First-principles data

| Compound | Space group | System | Functional | Remark | Result |
|---|---|---|---|---|---|
| tetragonal As1 Cd1 Nd1 O1 | P4/nmm, no. 129 | - | HSE06 | 4f levels left out | calculated E_g^dir 1.75 eV |
| CdGeP2 chalcopyrite | - | - | at 0 K, r2SCAN | - | largest clamped electro-optic coefficient 4.69 pm/V; maximum clamped electro-optic figure of merit n³r/ε (ε along the field) 12.66 pm/V; largest n³r at constant strain 166.8 pm/V |
| cubic Ca1 Cu3 O12 Sn4 | Im-3, no. 204 | - | r2SCAN+U | - | maximum magnetic moment on an individual atom 0.70 μ_B; magnetization 0.16 T; energy of the lowest non-ferromagnetic order relative to the ferromagnetic state 1 meV per magnetic atom |
| Sc3ZnO | Pm-3m | (211) surface | r2SCAN | - | specific surface energy 1.65 J/m2 |